Computed values

InIr₄Sr₂Ge₃ (P4̄m2), neutral iridium-site vacancy (site 2 of 3), supercell of 30 atoms | HSE06 hybrid DFT | density of states within about 0.4 eV of the Fermi energy 0.353 states/eV per atom
Fr₂SiCl₆ (Fm3̄m), neutral francium-site vacancy, relative to the pure elements, supercell of 36 atoms | r2SCAN meta-GGA | E_f 5.93 eV